GeSi3 (space group Pmn21), under +1.5% of biaxial strain in the (001) plane by HSE06 hybrid DFT -> calculated widest gap near the Fermi level 0.910 eV, calculated gap between filled and empty levels 0.910 eV